Formula  Functional  Elastic tensor component C44 [GPa]  Maximum atom-resolved spin moment [Bohr magnetons]  Hill-averaged Poisson ratio  Aggregate compressional wave velocity VP [km/s]  Aggregate shear-wave velocity VS [km/s]  Debye temperature derived from elastic moduli [K]  measured
α′-FeCo  PBE  130.0  2.771  0.292  6.149  3.331  490.5  ordered moment = 3 μB (B2, for Fe, ordered alloy, approximate value, polarised neutron diffraction)